optB88-vdW//rev-vdW-DF2 predicts that C2H2_ad → 2 CH_ad on Hf/N-terminated HfN(100) (remark: not checked against measurements; the program warned about an electronic state) has a reaction energy (each species adsorbed separately) of 1.70 eV.
B3LYP-D4/C-PCM gives the third intermediate in the aqueous cleavage of the Si-N bond of Si(NHSiH3)2(OH)-NHSiH3 (a cluster model of silicon nitride) by water (helped by H3PO4) (3 further explicit waters, etchant at 1 mol/L, associative path; at this point: adduct) a Si-N distance (bond to the leaving group) of 1.982 Å.
r²SCAN+rVV10 predicts that the ligand transfer F* + TiCl4 → Cl* + TiFCl3, which hands Cl to a top Ga atom (originally bonded to 3 F and 2 O; already with 1 Cl in place of as many F) on fluorinated β-Ga2O3(010) with 11.6 F/nm² (1.37 nm² cell) (remark: this method missed its lab check on barriers; a higher saddle may lie on the way; a lower path may exist; the ligand ends on another atom; the surface is metastable, as it has a lower form) has an overall barrier (largest rise from any state to a later one, desorption included) of 0.89 eV.
DFT-HSE06 predicts that a Ge dangling bond (backed by three Ge) with added F near the interface of nitrided GeO2 on Ge(001) (0.9 Å into the Ge from interface 1) (remark: one site in one model; the site was built around H, so may be tight; a lower structure may be missing; not checked against measurements) has a binding energy (positive if bound) relative to interstitial F 7.0 Å into the Ge (Fermi level at the VBM of Ge) of 1.69 eV, a binding energy (positive if bound) relative to interstitial F 7.0 Å into the Ge (Fermi level at mid-gap of Ge) of 1.36 eV and a binding energy (positive if bound) relative to interstitial F 7.0 Å into the Ge (Fermi level at the CBM of Ge) of 0.70 eV.
HSE06 on r²SCAN geometries gives an In atom (neighbours O at 2.16, 2.16, 2.20, 2.23, 2.27 and 2.27 Å; nearest metal In at 3.12 Å; 5.22 Å from the defect) at an O vacancy (charge +1; the missing O was bonded to 4 In; nearest metals In at 2.1 Å, In at 2.1 Å, In at 2.4 Å, In at 2.4 Å and Ga at 3.8 Å) in amorphous oxide of In and Ga in the atomic ratio 2:1 (remark: not checked against measurements; a learned potential made the glass; it may ionize in a larger cell; this method's Ga and In couplings were 30 to 70% too small in two measured radicals; the isotropic part lacks core polarization) an isotropic ¹¹⁵In hyperfine coupling of 54.1 MHz, a principal ¹¹⁵In hyperfine value (smallest in size) of 52.7 MHz, a principal ¹¹⁵In hyperfine value (middle in size) of 52.9 MHz and a principal ¹¹⁵In hyperfine value (largest in size) of 56.6 MHz.
LAK ΔSCF on r²SCAN geometries predicts that a Ga atom (neighbours O at 1.85, 1.92, 1.93 and 2.03 Å; H at 1.67 Å; nearest metal Zn at 2.84 Å; 1.67 Å from the defect) at interstitial H (charge -1; as H on metal; nearest metals Ga at 1.7 Å, Zn at 1.7 Å, Ga at 2.5 Å, Zn at 2.7 Å and Ga at 3.0 Å) in amorphous In-Ga-Zn oxide (In:Ga:Zn = 1:2:1) (remark: not checked against measurements; a learned potential made the glass; usually not the lowest form at this charge; includes a lasting rearrangement of the glass; without the cell's charged background, about 0.2 eV higher per unit of positive charge) has a core-level Ga 2p binding-energy shift (relative to its element's mean in the defect-free film) of 0.17 eV.
LAK with a full core hole on r²SCAN geometries predicts that an O atom (neighbours Zn at 1.96 Å (which has 4 O), Zn at 1.98 Å (4 O), Zn at 2.02 Å (4 O), Zn at 2.07 Å (5 O)) in In-Ga-Zn oxide (amorphous, 1:1:4 metal atomic ratio) (defect-free, quenched sample 4, 1 eV broadening, energy scale calibrated to ZnO's measured peak) (remark: such values missed their lab check; a learned potential made the glass) has an onset of the O K-edge absorption (where the cross-section reaches 0.25 Mb) of 531.84 eV, a centroid of the O K-edge absorption (over 528 to 548 eV) of 538.45 eV, a peak energy of the O K-edge absorption (1st of 3 peaks) of 534.5 eV, a peak energy of the O K-edge absorption (2nd of 3 peaks) of 537.9 eV and a peak energy of the O K-edge absorption (3rd of 3 peaks) of 544.2 eV.
r²SCAN+rVV10 predicts that the reaction O-H* + Hf(MeCp)2Me(OMe) → O-Hf(MeCp)2Me* + MeOH (Hf(MeCp)2Me(OMe) = methoxo(methyl)bis(methylcyclopentadienyl)hafnium) on amorphous MoO3 slab with a surface OH density of 4.1 per nm², modeling the native oxide on molybdenum (1.46 nm² cell) (remark: this method missed its lab check on barriers; from a constrained structure, not a true saddle; one patch of a glass that a learned potential made) has a transition-state energy (relative to the separated reactants) of -0.96 eV.